According to G0W0@ωB97X-D3(BJ)//ωB97X-D3(BJ), gaseous LaF3 (name: lanthanum trifluoride) (remark: not checked against measurements) has an ionisation energy of occupied level 1, counted from the highest, degenerate levels grouped of 12.9 eV, an ionisation energy of occupied level 2, counted from the highest, degenerate levels grouped of 13.4 eV, an ionisation energy of occupied level 3, counted from the highest, degenerate levels grouped of 13.8 eV, an ionisation energy of occupied level 4, counted from the highest, degenerate levels grouped of 14.1 eV, an ionisation energy of occupied level 5, counted from the highest, degenerate levels grouped of 26.0 eV and an ionisation energy of occupied level 6, counted from the highest, degenerate levels grouped of 26.9 eV.

According to HSE06 on r2SCAN geometries, Ta substituting for Si at the C core of the Lomer edge dislocation in SiC (silicon carbide) (F$\bar{4}$3m, No. 216) (Burgers vector 1/2⟨110⟩, line along ⟨110⟩, glide plane (001), core structure: 5/7 ring, one defect per 12.3 Å of line) (remark: not checked against measurements; the crystal between the cell's cores is strongly sheared) has a thermodynamically stable defect charge state at the core, midgap Fermi level of 1 e, a stable q (bulk site, E$_F$ − E$_V$ = E$_g$/2) of 1 e and an ε(+1/0) − E$_{VBM}$,bulk at the core of 1.91 eV.

According to r2SCAN+rVV10, an O atom (bonded to H and C) of intact adsorbed CF3COOH on clean Ge(100)-p(2×2) with buckled dimers (areal coverage of 0.78 per square nanometer) has an O-H bond distance of 0.97 Å, an O-C bond distance of 1.40 Å and a vertical distance above the highest heavy atom of the adsorbate-free surface of 1.7 Å.

At the harmonic transition-state theory on optB88-vdW//rev-vdW-DF2 level, the reaction Al(iPr-amd)(CH3)2* → Al(iPr-amd)(CH3)* + CH3* on Al/Ni-terminated NiAl(110) (iPr-amd: N,N'-diisopropylacetamidinate) (remark: the same calculation in rev-vdW-DF2 missed its lab check on barriers) shows a log10 of the reactive uptake coefficient per gas-surface collision at T = 300 °C of -0.9.

At the HSE06 on r2SCAN+rVV10 geometries level, zinc blende GaN with Ca on 12.5% of the cation sites and Sn on 12.5% of the cation sites (stress-free, one quasi-random Ga36Ca6Sn6N48 cell) (remark: not checked against measurements) shows a valence band edge relative to the wurtzite VBM, with levels aligned at the anions of -0.26 eV and a conduction band minimum relative to that of the wurtzite phase, anion-aligned of 0.00 eV.

At the RPBE + defect scattering theory level, N at a vacancy of Pt near Pt on Al's site in Pt$_2$Al$_3$ (P$\bar{3}$m1, No. 164) (replacing one 1a Al atom) (remark: not checked against measurements) shows a Δρ$_0$,avg/c in the dilute limit of 57.1 μΩ cm per at.%.

At the harmonic transition-state theory on RPBE//rev-vdW-DF2 level, the reaction Al(acac)Cl2* → AlCl2* + acac* on Al/Cu-terminated θ-CuAl2(101) (acac: acetylacetonate) (remark: DFT didn't follow the whole path) shows a log10 of the reverse rate constant in s⁻¹ at 300 °C, per site at unit coverages of 8.9 and a log10 of the reactive uptake coefficient per gas-surface collision at T = 300 °C of -12.7.

At the r²SCAN level, the P-4m2 phase of InAlP$_2$ with magnesium substituted for 3.12% of its indium atoms (3.4×10²⁰ dopants per cm³) (periodically doped ordered alloy, neutral impurities, r2SCAN cell parameters from before doping) (remark: not checked against measurements) shows a SOC correction to E$_V$ − E$_F$ in a rigid-band model of the pristine host at equal hole density of 0.024 eV.